DFT results

| formula | symmetry | system | functional | computed band gap [eV] |
|---|---|---|---|---|
| barite (BaSO4) | - | (0 0 1)-oriented surface, thickness t = 10.7 Å | PBEsol | 5.44 |
| Y2CBr2 | C2/m, No. 12 | - | SG4 | 0.79 |